Calculated properties

Within DD-PBE0, oxygen vacancy in 2:1:3 amorphous In-Ga-Zn oxide (In:Ga:Zn cation ratio) (realization no. 6 of the 162-atom cell, electron chemical potential at the CBM, atomic reference ½O2) (remark: a learned potential made the glass; not checked against measurements) is found to have a formation energy at the most stable site in charge state +2 of 2.35 eV and a formation energy at the most stable site in charge state 0 of 2.55 eV. Within HSE06 (relaxed in HSE06), V_O defect in amorphous InGaZnO4 (realization no. 2 of the 168-atom cell, electron chemical potential at the CBM, atomic reference ½O2) (remark: a learned potential made the glass; not checked against measurements) is found to have a formation energy at the most stable site in charge state +2 of 2.31 eV and a formation energy at the most stable site in charge state 0 of 2.70 eV.